vdW-DF2 predicts that Ge at the Al position (GeAl) in titanium aluminum carbide Ti5Al2C3 (space group R-3m, No. 166) (sublattice concentration 1/8) (remark: doubtful: it includes the strain energy of another functional's geometry) has a ΔE_sub of -0.14 eV.
optB88-vdW predicts that Si at the Al position (SiAl) (13-fold site) in Rh2CuAl8 intermetallic (space group C2/m, No. 12) (sublattice concentration 1/24) (remark: doubtful: it includes the strain energy of another functional's geometry) has a ΔE_sub of 0.52 eV.
HSE06 hybrid DFT predicts that Pt at the Au position (PtAu) (site 2 of 3) in YPd4Au3 intermetallic (space group Pmma, No. 51) (sublattice concentration 1/12) (remark: doubtful: it includes the strain energy of another functional's geometry) has a ΔE_sub of -0.04 eV.
SevenNet-l3i5 (machine-learned potential) predicts that Y at the Hf position (YHf) in Hf2TiSe4Te2 (space group C2/m, No. 12) (sublattice concentration 1/6) (remark: doubtful: it includes the strain energy of another functional's geometry) has a ΔE_sub of -0.56 eV.
r2SCAN+SOC gives In at the Sn position (InSn) (site 3 of 4) in La3Ru2Sn7 intermetallic (space group P2/m, No. 10) (sublattice concentration 1/14) (remark: doubtful: it includes the strain energy of another functional's geometry) a ΔE_sub of 0.20 eV.
r2SCAN meta-GGA predicts that Sn substituting for Te in TlSe-type InGaTe2 (space group I4/mcm) (1 in 16) has a ΔE_sub of 1.71 eV.
DFT (PBEsol) predicts that Si at the Ge position (SiGe) in thortveitite-type scandium digermanate (sublattice concentration 1/6) has a ΔE_sub of -3.49 eV.
DFT (PBEsol) predicts that Cu at the Ga position (CuGa) (9-fold site) in Sr2Ga2Al intermetallic (space group C2/m, No. 12) (sublattice concentration 1/12) has a ΔE_sub of 0.86 eV.
DFT (PBEsol) predicts that Al at the B position (AlB) in BSi2P (space group I-42d, No. 122) (sublattice concentration 1/10) has a ΔE_sub of 1.85 eV.
HSE06 hybrid DFT predicts that S substituting for Te (site 1 of 2) in La8PtAs3Te4 (space group R-3m) (1 in 8) has a ΔE_sub of -0.46 eV.
HSE06+D3(BJ) predicts that S at the Se position (SSe) (6-fold site) in Sb10Se3 (space group R-3m, No. 166) (sublattice concentration 1/12) (remark: doubtful: it includes the strain energy of another functional's geometry) has a ΔE_sub of -0.01 eV.
DFT (PBEsol) predicts that Na substituting for Co in hcp Co (space group P63/mmc) (1 in 36) has a ΔE_sub of 3.38 eV.
HSE06 hybrid DFT predicts that Pb at the Sn position (PbSn) in CuSn2 intermetallic (space group Fm-3m, No. 225) (sublattice concentration 1/16) has a ΔE_sub of 0.13 eV.
HSE06 hybrid DFT predicts that Ag at the Al position (AgAl) in MoSi2-type Au2Al (sublattice concentration 1/9) has a ΔE_sub of 1.11 eV.
PET-OMat-S (machine-learned potential) predicts that Sc at the Hf position (ScHf) (8-fold site) in Hf5Sn3 intermetallic (space group P63/mcm, No. 193) (sublattice concentration 1/20) has a ΔE_sub of -0.30 eV.
SCAN+rVV10 gives Cd at the Nb position (CdNb) (8-fold site) in pentaniobium trisilicide (Nb5Si3) (space group P63/mcm, No. 193) (sublattice concentration 1/20) (remark: doubtful: it includes the strain energy of another functional's geometry) a ΔE_sub of 2.76 eV.